Simulation summary

Within r2SCAN ΔSCF on r2SCAN+rVV10 geometries, a C atom (bonded to 3 H and C) of intact adsorbed RuCpEt(CO)2 on hydroxylated m-HfO2(-111) slab with 2.3 singly coordinated and 2.3 bridge-bonded OH groups per nm² of surface (adsorbate coverage of 0.76 per nm²) (remark: its lab check passed, but had no case like this) is found to have a core-level C 1s binding energy (from the vacuum level of the adsorbate-free surface, calibrated to one measured line) of 289.71 eV.
Within PBEsol ΔSCF on r2SCAN+rVV10 geometries, a C atom (in C12H31MoN4; bonded to 3 H and C; one of 6 alike) of reacted Mo(NtBu)2(NMe2)2 (turned into C12H31MoN4 (with H from the slab, on O)) on amorphous Al2O3 with a surface OH density of 7.2 nm⁻² (adsorbate coverage of 0.45 per nm²) (remark: its lab check passed, but had no case like this; one small patch, and a learned potential made the glass; the surface is metastable, as it has a lower form; other products may be lower) is found to have a core-level C 1s binding energy (from the vacuum level of the adsorbate-free surface, calibrated to one measured line) of 290.38 eV.
A surface C atom (bonded to 3 H, and to O of the adsorbate; 1.0 Å below the adsorbate-free surface's top heavy atom) beside reacted O2 (turned into CH3O2 (with CH3 from the slab, on Si)) on amorphous SiO2 (OSiMe3: 2.1 nm⁻², OH: 2.1 nm⁻²) (adsorbate coverage of 0.69 per nm²) was studied in r2SCAN ΔSCF on r2SCAN+rVV10 geometries (remark: its lab check passed, but had no case like this; one small patch, and a learned potential made the glass; the surface is metastable, as it has a lower form; other products may be lower), where its core-level C 1s binding energy (from the vacuum level of the adsorbate-free surface, calibrated to one measured line) equals 291.28 eV.
Within r2SCAN ΔSCF on r2SCAN+rVV10 geometries, a C atom (in C11H19O2Ti; bonded to 3 C and Ti; one of 5 alike) of the adsorbed product of the step O-Ti(C5Me5)(OMe)2* + H2O → O-Ti(C5Me5)(OH)(OMe)* + MeOH (earlier: Ti(C5Me5)(OMe)3 binds at O-H and loses OMe as MeOH) on hydroxylated anatase TiO2(001), with 4.7 terminal OH per nm² (coverage 0.78 per nm²) (remark: its lab check passed, but had no case like this; the real surface's full reconstruction is left out; the product may have lower forms) is found to have a core-level C 1s binding energy (from the vacuum level of the adsorbate-free surface, calibrated to one measured line) of 290.35 eV.